Calculated properties

Compound	System	Theory	Remark	Result
atomic F adsorbed on hydroxylated α-Al2O3(0001), with 5.1 terminal OH and 5.1 bridging OH per nm²	coverage 0.73 per nm²	r2SCAN+rVV10	the gap nearly closes, so it's sensitive to the cell and method; a bond of the surface opens	deformation energy of the surface 2.19 eV; interaction energy between the deformed adsorbate and the deformed surface -4.87 eV; change in nonlocal dispersion energy on adsorption -0.09 eV; zero-point vibrational energy difference upon adsorption 0.06 eV; highest harmonic vibrational frequency of the adsorbate 737 1/cm
SiMe2(NMe2)2 adsorbed on TiN(111), with a full layer of O in the places of the next N, and H on one O in three	coverage 1.08 per nm², intact	r2SCAN+rVV10	an idealized termination; at best metastable, as a reacted form is lower in r2SCAN+rVV10	deformation energy of the surface 0.27 eV; adsorbate strain energy (distortion/interaction analysis) 0.18 eV; interaction energy between the deformed adsorbate and the deformed surface -1.63 eV; change in nonlocal dispersion energy on adsorption -0.61 eV